Computed values

Task: estimate the LDA result for μ-phase Ta6Ni7.
Answer: D(E) averaged from about 0.4 eV below to about 0.4 eV above EF 1.019 states/eV per atom

Q: What does PET-MAD-S 1.6 (machine-learned potential) give for Si2H2Cl4 (space group No. 14) (remark: doubtful: it includes the strain energy of another functional's geometry)?
A: The E_form is -0.86 eV/atom.

Q: What does MACE-MPA-0 (machine-learned potential) give for Y3Ni2Cu3 intermetallic (space group No. 189)?
A: The polycrystalline shear modulus in the Voigt-Reuss-Hill approximation is 28.21 GPa, the VRH Young's modulus is 74.79 GPa, the second-order elastic constant C11 is 103.6 GPa, the second-order elastic constant C12 is 49.05 GPa, the second-order elastic constant C13 is 60.23 GPa and the second-order elastic constant C33 is 98.17 GPa.

Q: What does HSE06 give for Cs2GeTe2 (space group No. 72)?
A: The computed minimum direct energy gap is 1.903 eV.

Task: estimate the PET-OMAD-S (machine-learned potential) result for Mg2Si2SbPAs2 (space group No. 5).
Answer: polycrystalline shear modulus in the Voigt-Reuss-Hill approximation 25.44 GPa, VRH Young's modulus 66.71 GPa, ν_VRH 0.311, vL (polycrystal) 5.137 km/s, transverse sound velocity vt of the polycrystalline aggregate 2.690 km/s and θD from the mean sound velocity 310.3 K

Task: estimate the SevenNet-l3i5 (machine-learned potential) result for SrAl2HfO6 (space group R32) (remark: without LO-TO splitting).
Answer: highest phonon wavenumber at q = 0 (without LO–TO splitting) 758 cm^-1

Q: What does PET-OMat-S (machine-learned potential) give for SnMg2S3 (space group P3m1) (remark: without LO-TO splitting)?
A: The highest phonon wavenumber at q = 0 (without LO–TO splitting) is 342 cm^-1.

Task: estimate the PBEsol result for MgHgS2 (magnesium mercury sulfide) (space group No. 156).
Answer: E_form -0.79 eV/atom

Task: estimate the N12-SX result for C2ClNO (space group No. 2).
Answer: electron band mass 4.34 m_e

Q: What does r2SCAN give for Nb2PbO6 (space group C2/c)?
A: The density is 6.830 g/cm3, the average distance from each atom to its closest neighbor is 1.922 Å, the unit-cell parameter a is 17.16 Å, the b-axis length is 4.924 Å, the lattice parameter c is 5.628 Å and the angle between the a and c axes of the conventional cell is 90.82 deg.
In the lab, Nb2PbO6 (changbaiite, R3m) shows a density of 6.48 g/cm³.

Q: What does DD-r2SCANH give for changchengite (IrBiS) (-2.4% axial strain in the [001] direction)?
A: The computed band gap Eg is 1.23 eV.

Q: What does HSE06 give for YZnSb (yttrium zinc antimonide) (space group No. 194)?
A: The computed band gap Eg is 0.00 eV.